First-principles data

| Crystal | Space group | System | Method | Result |
|---|---|---|---|---|
| sapphire (Al2O3) | - | substitutional phosphorus on the oxygen site, charge -1, C2 symmetry, atom: the defect's P, with 4 Al as neighbours | HSE06 at r2SCAN's lattice | highest local vibrational mode (LVM) frequency with only this atom allowed to move 638 cm⁻¹ |
| 4H-SiC | - | substitutional fluorine on the carbon site next to a silicon vacancy, 4H polytype, charge -3, C1 symmetry, atom: the defect's F, with 1 Si as neighbours | r2SCAN meta-GGA | highest local vibrational mode (LVM) frequency with only this atom allowed to move 630 cm⁻¹; Einstein wavenumber along the intermediate principal axis (all other atoms fixed) 298 cm⁻¹; ν̃_E (softest axis, all other atoms fixed) 232 cm⁻¹ |
| quartz (SiO2) | P3_221, No. 154 | substitutional aluminum on the silicon site next to substitutional magnesium on the silicon site, charge -1, C1 symmetry, atom: the defect's O, with 1 O, 1 Si and 1 Mg as neighbours | r2SCAN meta-GGA | highest local vibrational mode (LVM) frequency with only this atom allowed to move 767 cm⁻¹; Einstein wavenumber along the intermediate principal axis (all other atoms fixed) 546 cm⁻¹; ν̃_E (softest axis, all other atoms fixed) 286 cm⁻¹ |
| wurtzite GaN | - | substitutional iron on the gallium site next to substitutional phosphorus on the nitrogen site, charge +1, C3v symmetry, atom: the defect's P, with 1 Fe and 3 Ga as neighbours | r2SCAN meta-GGA | highest local vibrational mode (LVM) frequency with only this atom allowed to move 385 cm⁻¹; Einstein wavenumber along the intermediate principal axis (all other atoms fixed) 384 cm⁻¹; ν̃_E (softest axis, all other atoms fixed) 382 cm⁻¹ |